compound, space group, theory, formation energy [eV per atom]
PbCu4Au3O12, "Im-3, #204", r2SCAN+U, -0.51